First-principles data

In2TeSe (Cm), two-dimensional crystal, 2-layer by HSE06@PBE => calculated lowest direct band-gap energy E_dir 1.552 eV
ThCr2Si2-type LaNi2As2 by DFT (PBEsol) => volume per atom 17 Å3/atom
LaMnRuSi2 (I-4m2), (100) face, 4.1 Å thick by DFT (PBEsol) => avg. NN distance rNN 2.493 angstrom, distance between the top and bottom atomic planes of the slab 3.041 angstrom, shortest interatomic contact 2.360 angstrom
CoNiAl2, thin (110)-oriented layer, thickness of about 10 Å, with substitution of the outermost Al by Cu by DFT (PBE) => calculated VBM–CBM gap 0.0 eV
K2MgCrF6 (I4/mmm) by DFT-LDA (remark: doubtful: it includes the strain energy of another functional's geometry) => E_form -3.0 eV atom⁻¹
B20 CoGe, Pt on the Co site, substituted fraction x = 1/16 by DFT (PBE) => energy of substitution 0.1 eV
R8 Ge, (11-20) face, slab thickness 12.3 Å, H-passivated by PET-OMat-S (machine-learned potential) => surface energy referenced to the bulk and molecular H2 0.377 J m⁻²
Nb3B2 (P4/mbm), (100) face, 12.3 Å thick by DFT (PBEsol) => avg. NN distance rNN 2.167 angstrom, distance between the top and bottom atomic planes of the slab 11.09 angstrom, shortest interatomic contact 1.756 angstrom
TiGeSi (Fdd2) by DFT (r2SCAN) => volume per atom 15 Å3/atom
TaMo (Cmmm), (010) face, 11.7 Å thick by DFT (PBE) => N(E) within ~0.2 eV of EF 0.831 states/eV per atom
hexagonal GeO2, (10-11) face, 10.5 Å thick by DFT (PBEsol) (remark: doubtful: it includes the strain energy of another functional's geometry) => surface energy 1.2 J m⁻²
LiAg2Cd (Fm-3m) by DFT (PBE) => lattice parameter a 6.600 angstrom, ρ 7.741 g cm⁻³, avg. NN distance rNN 2.858 angstrom, shortest interatomic contact 2.858 angstrom
Zn6SSe5 (Cm), (010) face, 18.1 Å thick by HSE06@PBE => calculated lowest direct band-gap energy E_dir 2.524 eV
TaV2C3 (P-62c) by DFT (PBE) => N(E) within ~0.4 eV of EF 0.649 states/eV per atom, DOS spin polarization near EF 0.90 %, max. atomic spin moment ms 1.051 Bohr magnetons
GeSiO4 (C222_1), Bi on the Ge site, substituted fraction x = 1/4 by WC (remark: doubtful: it includes the strain energy of another functional's geometry) => energy of substitution 3.2 eV
Cs2FCl (R-3m), neutral Cs vacancy defect, -1.2% biaxial epitaxial strain on (0001) (ordered-phase indexing), 28-atom simulation cell, elemental phases as reference by r2SCAN+D4 (remark: doubtful: it includes the strain energy of another functional's geometry) => E_form 5.5 eV